[HISS] ordered WS1.5Te0.5 in P2/m, #10, atomically thin sheet, 2-layer: calculated smallest direct gap = 2.019 eV, hole mass (harmonic mean over directions) = 1.817 m_e
[DFT-HSE06] magnesium hafnium nitride MgHfN2 in I41/amd, #141, Au_Mg, 1 out of 8: calculated widest gap near the Fermi level = 0.210 eV, calculated gap between filled and empty levels = 0.000 eV
[HISS] scandium oxychloride (ScOCl) in Pmmn, #59, atomically thin sheet, 3-layer: electron affinity = 3.07 eV
[MACE-MPA-0 (machine-learned potential)] MgCd2Y3Au2Ag in Amm2, #38: shear modulus (Hill average) = 24.38 GPa, Young's modulus (Hill average) = 65.34 GPa, highest zone-centre vibration of the computed cell = 226.2 cm⁻¹, energy of mixing from Mg3Y3Au2Ag and Cd3Y3Au2Ag in the P-62m structure = -8.478 meV/atom, Poisson's ratio (Hill average) = 0.340, longitudinal speed of sound in a polycrystal = 3.531 km/s
[TM] Li2H6PtO6 in P-3, #147, Pb_Li, 1 out of 6: calculated widest gap near the Fermi level = 1.555 eV, calculated gap between filled and empty levels = 0.000 eV
[r2SCAN+SOC] WRh2 intermetallic in I41/amd, #141, (101) surface plane, t_film = 7.6 Å (remark: doubtful: it includes the strain energy of another functional's geometry): surface energy = 3.17 J/m²
[HISS] palladium germanide Pd3Ge in Pnma, #62, (010) surface plane, t_film = 11.6 Å: calculated band gap = 0.00 eV
[GAM] cesium rubidium calcium chloride CsRbCaCl4 in I4mm, #107: mean electronic relative permittivity = 2.454, long-wavelength refractive index (mean over directions) = 1.566, birefringence (extraordinary less ordinary index) = 0.002
[rev-vdW-DF2] Nb5Ge2Sb in I4/mcm, #140, H_i^0, 32-atom host supercell, chemical potentials taken from the elemental phases (remark: doubtful: it includes the strain energy of another functional's geometry): formation energy = -0.46 eV
[DFT-r2SCAN] Y2Cr2CSi2 in C2/m: formation energy = -0.56 eV per atom
[vdW-DF2] AsS2, As_S^0 (next to 1 S) in a sheet, 30-atom host supercell (remark: doubtful): work function = 5.64 eV
[rMS-RPBEl] ordered Hf0.5Ti0.5SSe in Pm, #6, atomically thin sheet, 2-layer: ionization energy = 5.49 eV